| Compound | Symmetry | System | Functional | Remark | Result |
|---|---|---|---|---|---|
| Al7P4Sb3 | R3m | - | optB88-vdW | doubtful: it includes the strain energy of another functional's geometry | ΔE$_f$ -0.45 eV atom⁻¹ |
| MgIn2GeN4 | I-42m | on the lattice of MgIn2SnN4 | HSE12 | without LO-TO splitting | highest-frequency Γ mode without LO–TO splitting 658 cm⁻¹ |
| Nb5Pb3 | Cmmm | - | PET-MAD-S 1.6 (machine-learned potential) | without LO-TO splitting | highest-frequency Γ mode without LO–TO splitting 227 cm⁻¹ |
| MgSc$_2$HfN$_4$ | P2/m, monoclinic | uniaxial strain ε = +1% along [100] | r²SCAN | - | a 5.517 Å; lattice parameter b 3.176 Å; c-axis length 5.478 Å; ρ$_{calc}$ 6.394 g/cm³; average nearest-neighbour interatomic distance 2.229 Å; minimum first-shell coordination distance d$_{min}$ of Sc 2.225 Å |